Simulation summary

We ran r²SCAN on Na₂BiRuO₆ in No. 148 and found that its cell volume per atom is 13.2 A^3/atom.
When CsCu₂F₇ in No. 51 is calculated with r²SCAN, the highest magnetic moment on any atom is 1.09 μ_B, the μ0M is 0.00 T and the E(lowest non-FM order) − E(FM) is -253 meV per magnetic atom.
We ran r²SCAN on Mn4WN5 in I-4 and found that its ρ is 6.50 g/cm3, its cohesive energy of the solid is 5.06 eV/atom and its DOS at EF is 0.34 per eV per atom.
We ran r²SCAN on ordered UAs₀.₅P₀.₅ in No. 194 and found that its cell volume per atom is 24.6 A^3/atom.
When NiCoMnF6 in P42nm is calculated with r2SCAN+U, the net magnetic moment μ is 0.00 Bohr magnetons per atom.
When gadolinium oxyfluoride (GdOF) in No. 87 is calculated with r²SCAN, the highest magnetic moment on any atom is 6.82 μ_B, the μ0M is 0.00 T and the E(lowest non-FM order) − E(FM) is -2 meV per magnetic atom.
When Bi₄GeTe₇ in No. 164 is calculated with HSE, the calculated band gap is 1.01 eV. Experimentally, it has a band gap of 0.21 eV (electrical resistivity).
When cubic antiperovskite Sr₃BiN is calculated with GGA-PBE, the ρ is 5.58 g/cm3, the formation energy ΔEcp relative to the most competing phases is -152 meV per atom and the cohesive energy of the solid is 3.40 eV/atom.
We ran r²SCAN on Fe₃ZnB₂ in No. 12 and found that its ρ is 7.31 g/cm3, its formation energy ΔEcp relative to the most competing phases is 42 meV per atom, its cohesive energy of the solid is 4.81 eV/atom and its DOS at EF is 0.42 per eV per atom.
When chalcopyrite-ordered GaSb₀.₅As₀.₅ is calculated with r2SCANh, the calculated direct gap Eg^dir is 1.11 eV and the ρ is 5.48 g/cm3. Experiment gives GaSb0.5As0.5 (alloy, F-43m) a band gap of 0.81 eV.
When KAs₄O₆F in No. 12 is calculated with r2SCAN+rVV10, the formation enthalpy is -1.55 eV/atom.
When SrMn2Ge2 in I4/mmm is calculated with r²SCAN, the formation enthalpy is -0.52 eV/atom.